Calculated properties

| crystal | space group | system | functional | remark | result |
|---|---|---|---|---|---|
| GaN | - | Zn–Be defect pair (Zn_{Ga}–Be_{Ga}), charge -1, spin 1/2, about C1 symmetry, nucleus: Be with 4 N at 1.80 to 1.83 Å, part of the defect, 1.81 Å from the atom with the most spin | DD-PBE0 on HSE06 geometries | - | isotropic hyperfine coupling constant for ⁹Be 3.76 MHz; dipolar hyperfine coupling constant T of ⁹Be (A∥ = a_iso + 2T) -0.91 MHz; ⁹Be nuclear quadrupolar coupling constant CQ 0.27 MHz; atomic spin population (Voronoi partitioning) -0.003 electrons |
| diamond(100)-(2×1), with one H on each dimer atom, after replacing 1.0 H per nm² by Br | - | 1.01 nm² cell | HSE06//r2SCAN+rVV10 | r2SCAN+rVV10 missed its lab check on level shifts | E_vac(modified) − E_vac(unmodified), each relative to the potential deep in the slab 0.48 eV |
| reaction HCOOH* → CHOH* + O* on Mo(110) with 1.1 toluene per nm² preadsorbed | - | simulation cell of 1.75 nm² in the surface plane | rev-vdW-DF2 | this method missed its lab check on clean surfaces' barriers; any barrier to entering the layer is left out | apparent activation energy relative to the gas-phase reactant -1.21 eV |
| rhombohedral LiNbO3 | R3c | Pt interstitial defect (Pt_{i}) | r2SCAN with HSE06 band edges | a lower state may be missing; the guest may have taken a host atom's site; such peaks were too low in GaN | peak photon energy emitted if hole capture by the 0 charge state is radiative 1.88 eV |
| surface step NH2* + O* ⟶ NH* + OH* on Mo5Si3(110) terminated by Si | - | - | RPBE//rev-vdW-DF2 | not checked against measurements | ΔE_rxn (species adsorbed separately) 0.52 eV |
| β-Si3N4 (0001) facet functionalized with NH2 at 6.0/nm² and NH at 6.0/nm² | - | C atom (in a molecule with no bond to the surface; bonded to 2 O and C) of intact adsorbed tBuCOOH, adsorption density 0.67 nm⁻² | r2SCAN ΔSCF on r2SCAN+rVV10 geometries | not checked against measurements | initial-state part of the C 1s shift (relative to C bonded to 2 O and C in gaseous tBuCOOH) -0.97 eV |
| surface dissociation step O2(ad) → 2 O(ad) on ruthenium(0001) with a pre-existing chlorine coverage of 5.9 atoms per nm² | - | simulation cell of 1.02 nm² in the surface plane | rev-vdW-DF2 | this method missed its lab check on clean surfaces' barriers; any barrier to entering the layer is left out | apparent activation energy relative to the gas-phase reactant -1.77 eV |
| gaseous Sn(OH)(iPr-amd) | - | name: (N,N'-diisopropylacetamidinato)(hydroxo)tin | binary-encounter-Bethe (BEB) theory on G0W0 levels//ωB97X-D3(BJ) | not checked against measurements | total electron-impact ionization cross section at 10 eV 0.719 Å²; total electron-impact ionization cross section at 12 eV 1.92 Å²; total electron-impact ionization cross section at 15 eV 5.17 Å²; total electron-impact ionization cross section at 20 eV 12.5 Å²; total electron-impact ionization cross section at 30 eV 23.0 Å²; total electron-impact ionization cross section at 50 eV 31.5 Å² |
| atomic Ti adsorbed on Al-terminated γ-TiAl(110) precovered with 17.5 Al per nm² | - | simulation cell of 1.37 nm² in the surface plane | rev-vdW-DF2 | this method missed its lab check on clean surfaces | formation energy referenced to solid Ti 0.90 eV; change in adsorption energy relative to the clean surface (positive = weaker binding) 0.32 eV |
| 6-layer WS2 film with stacking AbA BcB CaC BcB CaC BcB, lettered from the bottom | - | registry given bottom first, anions in caps | HSE06 on r2SCAN+rVV10 geometries | not checked against measurements | contribution of layer 6 from the bottom to the valence band maximum 4 %; CBM at K vs. vacuum (top surface) -3.847 eV; layer-resolved CBM weight (layer 1, numbered bottom to top) 100 %; layer-resolved CBM weight (layer 2, numbered bottom to top) 0.00 %; layer-resolved CBM weight (layer 3, numbered bottom to top) 0.00 %; layer-resolved CBM weight (layer 4, numbered bottom to top) 0.00 % |
| uncoated rutile-phase SnO2(110) | - | ordered monolayer of the carboxylic acid C19H38O2 (R-COOH → RCOO* + H*, R = octadecyl, H* on a surface anion) | optB88-vdW on rev-vdW-DF2 geometries | this kind of calculation missed its lab check; sensitive to the slab's thickness; at one density or more, not every molecule is bonded to the surface; at one density or more, protons moved, so the layer isn't quite the equation's product | grafting density σ with minimum energy per molecule (σ = 2.33, 3.11 or 4.66) 2.33 molecules/nm² |
| GaN:Ca,Sn (12.5 and 12.5 cat%, respectively), layered hexagonal structure with the layers fixed flat | - | unstressed, disorder represented by a single Ga36Ca6Sn6N48 quasirandom cell | DFT (PBEsol) | not checked against measurements | E − Ewz 326.0 meV per formula unit |
| HfSiO4 | I41/amd | P on Si's site next to Si on Hf's site, charge 0, spin 1/2, about C1 symmetry | r2SCAN on HSE06 geometries | - | integrated spin density summed over all Hf sites 0.01 electrons; integrated spin density summed over all O sites 0.35 electrons; integrated spin density summed over all P sites 0.00 electrons; integrated spin density summed over all Si sites 0.64 electrons |
| NbN | P-6m2 | diffusion of interstitial Cd | PBEsol on r2SCAN geometries | not checked against measurements; a lower, disordered structure isn't counted | migration barrier within the (001) plane 1.96 eV; migration energy for three-dimensional diffusion 2.64 eV; transition-state solution energy of Cd, highest saddle, vs. elemental bulk Cd 15.79 eV; ΔE (true interstitial − most stable form, on a host atom's site) 1.02 eV; interstitial migration energy Em along a path that never takes a substitutional site 1.62 eV |
| amorphous Ga-Zn mixed oxide with a molar Ga-to-Zn ratio of 1:2 | - | Ga atom (bonded to 4 O; 2.93 Å from the defect) at interstitial H (charge -1; as H on metal; nearest metals Zn at 1.6 Å, Zn at 2.0 Å, Zn at 2.4 Å, Ga at 2.5 Å and Ga at 2.9 Å) | r2SCAN meta-GGA | not checked against measurements; a learned potential made the glass; usually not the lowest form at this charge; includes a lasting rearrangement of the glass; without the cell's charged background, about 0.2 eV higher per unit of positive charge; with the core hole its sign may differ | initial-state contribution to the Ga 1s binding energy shift from the average over Ga atoms in the defect-free film -0.67 eV; initial-state Ga 1s core-level binding energy shift relative to the same atom in the defect-free structure 0.00 eV |
| O-modified Ir(111) (0.25 ML O in fcc threefold hollows, 2×2) with 15.7 F per nm² adsorbed | - | removal of one surface atom as IrF4(g), lateral cell area of 1.02 nm² | RPBE//r2SCAN+rVV10 | not checked against measurements; a rebuilt layer, which a real surface needn't reach; an upper bound | energy of removal at the most favourable site found, using surface ligands where any are needed 1.81 eV |
| TaC | Fm-3m | helium trapped by the tantalum vacancy, He coordinated by 6 C, vacancy formation energy included, He referenced to He gas and removed Ta to elemental Ta | r2SCAN+rVV10 on rescaled r2SCAN geometries | not checked against measurements | solution energy without ZPE correction 4.47 eV; dissolution energy with r2SCAN zero-point correction 4.58 eV |
| GaP | - | vacancy–Te defect pair (V_{Ga}–Te_{P}), charge +1, spin 3/2, about C3v symmetry, nucleus: P with 4 Ga at 2.35 to 2.38 Å, 6.68 Å from the atom with the most spin, mean of 3 alike | r2SCAN on HSE06 geometries | the ground state is unsure | atomic spin population (Voronoi partitioning) 0.015 electrons |
| N at an O vacancy near the interface of SiO2 with Si-strained Si0.75Ge0.25(001) | - | depth in Si0.75Ge0.25 = 0.3 Å, relative to interface 1 | HISS | one site in one model; a metastable level in HSE06; the defect moves or rebonds away from this site; the same calculation in HSE06 missed its lab check | (+1/0) charge transition level above the VBM of Si0.75Ge0.25 0.38 eV |
| a-Al2O3/a-SiO2 interface with a nearby oxygen vacancy | - | z = 5.2 Å into amorphous Al2O3, with z = 0 at interface 1 | r2SCAN meta-GGA | one site in one model; a metastable level in HSE06; the glass itself may hold the carrier; includes a wider rearrangement of the stack; the carrier is trapped on other atoms nearby; a lower structure may be missing; the same calculation in HSE06 missed its lab check | (+2/+1) charge transition level above the a-Al2O3 VBM 3.92 eV |
| Ga vacancy-2H complex in the near-interface region of Al2O3 on GaN(0001) | - | d = 3.4 Å into GaN, interface 1: Ga-polar GaN(0001)/Al2O3 | r2SCAN meta-GGA | one site in one model; includes a wider rearrangement of the stack; the same calculation in HSE06 missed its lab check | (+3/+2) charge transition level above the VBM of GaN 0.43 eV; (+2/-1) charge transition level above the VBM of GaN 0.61 eV |
| β-phase ZrF4(100) with a single added ZrF4 unit | - | ligand transfer F* + NbCl5 → Cl* + NbFCl4, which hands Cl to the added Zr atom (originally bonded to 6 F), lateral cell area of 1.54 nm² | r2SCAN+rVV10 | this method missed its lab check on barriers; a higher saddle may lie on the way; a lower path may exist | activation energy from the adsorbed state 0.44 eV; apparent activation barrier relative to the separated reactants -0.72 eV; energy barrier of the back reaction from the adsorbed products 0.47 eV; effective barrier including desorption, defined as the largest rise from any state to a later state 1.22 eV |
| uncovered wz-ZnO(10-10) slab | - | band of the Mo-O stretch of O bonded to Mo and Zn (one mode per cell) at the reacting site after the step MoO2Cl2 → MoO2Cl* + Cl*, lateral cell size 1.3 nm² | rev-vdW-DF2 | such values missed their lab check in r2SCAN+rVV10; the product may have lower forms | harmonic frequency ω 837 1/cm |
| an O vacancy near the interface of orthorhombic HfO2(100) on amorphous Al2O3 | - | 0.7 Å into the amorphous Al2O3 from interface 1, total charge 0, reaction: the O vacancy + H2 → 2 H on its cations | r2SCAN+rVV10 | one path at one site in one model; may include a change elsewhere in the stack; not checked against measurements | final-state energy, EFS, with the bare neutral site and H2 in the gas phase as the energy zero -1.27 eV |
| slab model of the monoclinic Hf0.5Zr0.5O2 (110) surface (P21/c, free-standing, 8 cation layers) | - | ordered in alternate Hf and Zr planes, surface peroxide formed by adding 1 O per face to a 38 Å² cell | r2SCAN+rVV10 | not checked against measurements | ⟨dM–O⟩ for μ_3-O at the higher-E_vac surface 2.12 Å; mean Bader charge on O atoms coordinated to 3 cations on the higher-vacuum-level face -1.30 e; mean bond length of peroxide O bound to 2 cations (at the face with the higher vacuum level) 2.22 Å; mean Bader charge of peroxide O bound to 2 cations (at the face with the higher vacuum level) -0.69 e |
| added argon atom in amorphous TiSi | - | one supercell, highest-energy transition state of the easiest percolating path, with Ti atoms at 2.28, 2.30 and 2.79 Å, ZPE not included | r2SCAN meta-GGA | not checked against measurements; for H in metallic glasses such barriers are mostly above the measured ones; a learned potential made the glass | activation energy of permeation per atom, from Ar gas 7.36 eV |
| InP | - | substitutional Cr impurity at the In site (Cr_{In}), neutral defect with 3 unpaired electrons | HSE06 (partly with r2SCAN force constants) + T-matrix and Boltzmann transport | the same calculation in r2SCAN missed its lab check; leaves out scattering by the defect's spin or reorientation; rough, as its electronic state depends on the k-points; rough, as an atom is too loosely held to be harmonic | defect concentration giving ΔκL/κL,0 = −10% at room temperature 5.9e+17 per cm³; defect concentration giving ΔκL/κL,0 = −50% at room temperature 1e+19 per cm³ |
| a-InGaZnO4 with 6.9 surface OH sites per nm² | - | band of the Zn-O stretch of O bonded to Ga, In and Zn (mixed with the In-O stretch of O bonded to Ga, In and Zn; skeletal bend at Ga bonded to five O; one mode per cell) at the reacting site before the step O-H* + O-ZnEt* → (O)2Zn* + C2H6 (earlier: ZnEt2 binds at O-H and loses Et as C2H6), lateral cell size 1.2 nm² | r2SCAN+rVV10 | not checked against measurements; one small patch, and a learned potential made the glass | integrated IR absorption intensity per cell, polarised along the surface normal 92 km/mol |
| a-InGaZnO (In:Ga:Zn = 1:4:1) | - | Ga atom (bonded to 5 O; 2.79 Å from the defect) at interstitial H (charge +1; as a hydroxyl; nearest metals Ga at 2.4 Å, Ga at 2.4 Å, Ga at 2.8 Å, Zn at 2.9 Å and Ga at 3.0 Å) | HSE06 on r2SCAN geometries | such values missed their lab check; a learned potential made the glass | ⁷¹Ga QCC (C_Q) -17.9 MHz |
| amorphous Al2O3 surface with OH at an areal density of 7.2 nm⁻² | - | surface Al atom (bonded to 5 O, and to O of the adsorbate; 3.4 Å below the adsorbate-free surface's top heavy atom) beside reacted OH (turned into H2O (with H from the slab, on Al)), adsorption density 0.90 nm⁻² | HSE06 ΔSCF on r2SCAN+rVV10 geometries | its lab check passed, but had no case like this; one small patch, and a learned potential made the glass; the surface is metastable, as it has a lower form; its calibration, in a metal, may not carry over; other products may be lower | Al 2p3/2 core ionization energy (relative to the vacuum level of the surface with no adsorbate, calibrated using one experimental peak) 79.19 eV |
| reaction Si2H6* → SiH3SiH2* + H* on Si-terminated CoSi2(111) precovered with 1.3 iPr-amd per nm² | - | 1.49 nm² cell, iPr-amd: N,N'-diisopropylacetamidinate | RPBE//rev-vdW-DF2 | - | reverse barrier height, Eb,rev, from products at infinite separation on the surface 1.54 eV; apparent activation energy relative to the gas-phase reactant 1.84 eV |
| aqueous-phase [Ti(C2H3O2)(H2O)5]2+ | - | pentagonal bipyramidal, doublet, ligand bound by 2 carboxyl O; ligand, in any protonation state: acetate | ωB97M-V/SMD//B3LYP-D4 with 12 explicit outer waters | - | net IAO charge on the outer-sphere waters 0.62 e |